Within HSE06 on r²SCAN geometries, an O atom (bonded to 3 In and 1 Ga; 3.54 Å from the defect) at an O vacancy holding one H (charge -1; as H on metal; the missing O was bonded to 2 In and 1 Zn; nearest metals In at 2.0 Å, In at 2.1 Å, Zn at 2.7 Å, Zn at 3.5 Å and In at 3.6 Å) in reduced-density amorphous InGaZnO4 (ρ = 5.53 g cm⁻³) (remark: such values missed their lab check; a learned potential made the glass; it may ionize in a larger cell; metals trap two of the electrons, and in HSE06 such forms are almost never as stable as charge +1) is found to have an electric quadrupole coupling constant C_Q of the O-17 nucleus of -2.56 MHz.